DFT results

rev-vdW-DF2 gives the reaction Al(CH3)2Cl* → Al(CH3)2* + Cl* on Al/Rh-terminated RhAl(110) precovered with 3.0 PF3 per nm² (1.01 nm² cell) (remark: the saddle has no imaginary mode on a rigid slab) a d(Al–Cl) at the transition state for the bond being cleaved of 3.34 angstrom, a q_ads(TS), net Bader charge of -0.07 e and a zero-point vibrational energy correction to the forward reaction barrier of -0.03 eV.